First-principles data

## CaMn4Al8 [I4/mmm]
DFT (PBE) results
highest spin magnetic moment among all atomic sites: 1.880 μB